Crystal  Case  Functional  Remark  Result
perovskite BaZrO3 with 2 Nd substituting for Ba and 1 Ba vacancy per 8 formula units  most favourable arrangement found, vanishing stress tensor, Pmm2, pseudocubic setting with a ≤ b ≤ c  r2SCAN+rVV10  not checked against measurements  lattice parameter a 4.141 angstrom; cell length b 4.146 angstrom; cell parameter along the c axis 4.153 angstrom; V/f.u. 71.31 Å3; average M–X–M angle between connected octahedra 163.5 deg
ZnO in the flat-layer P6_3/mmc-type hexagonal structure (planarity imposed), 8.33% of cation sites occupied by Co  fully relaxed, single Zn44Co4O48 SQS  r²SCAN  not checked against measurements  lattice parameter a 3.419 angstrom; unit-cell edge c 4.464 angstrom
rutile TiO2 with 2 Sc for Ti and 1 W for Ti in 16 formula units  lowest arrangement found, stress-free, space group Cm, the ideal rutile cell's axes a ≤ b  GGA-PBEsol  not checked against measurements; the rutile cell can't hold a distortion that may lower it  lattice parameter a 4.626 angstrom; cell length b 4.626 angstrom; cell parameter along the c axis 2.975 angstrom; V/f.u. 31.83 Å3; maximum angular distortion of the unit cell from 90° 0.3 deg
(Mg, Si) co-doped layered hexagonal Al0.75Sc0.25N with 8.33% Mg and 8.33% Si on the cation sites, layers held flat  fully relaxed, single Al28Sc12Si4Mg4N48 SQS  r2SCAN+rVV10  not checked against measurements  lattice parameter a 3.400 angstrom; unit-cell edge c 4.252 angstrom
rutile TiO2 with 2 La_Ti and 1 V_O per 8-f.u. cell  lowest-energy arrangement considered, (101) film with in-plane lattice parameters fixed to those of MoO2, SG P1, axes as in ideal rutile  DFT-LDA  not checked against measurements; the rutile cell is probably only metastable; the rutile cell is partly reconstructed; for one orientation of the dopants; the film keeps a shear from its dopants' order  lattice parameter a 4.896 angstrom; cell length b 4.827 angstrom; cell parameter along the c axis 3.137 angstrom
(001) TiO2/SiO2 SL (anatase)  cation planes per layer: 2 and 1 alternating, stress: 0, space group: C2/c, axes: ideal anatase cell, a ≤ b  GGA-PBEsol  not checked against measurements  lattice parameter a 3.605 angstrom; cell length b 3.605 angstrom; cell parameter along the c axis 9.561 angstrom; V/f.u. 31.02 Å3; maximum angular distortion of the unit cell from 90° 2.3 deg
zb-ZnS:Cd with Cd on 50% of cation sites  fully relaxed, single Zn24Cd24S48 SQS  GGA-PBEsol  not checked against measurements  lattice parameter a 5.586 angstrom
layered hexagonal (held flat) Zn0.67Mg0.33O with In on 4.17% of the cation sites and compensating vacancies on 2.08% of the cation sites  stress-free, one quasi-random Zn29Mg16In2O48 cell  r²SCAN  not checked against measurements  lattice parameter a 3.465 angstrom; unit-cell edge c 4.355 angstrom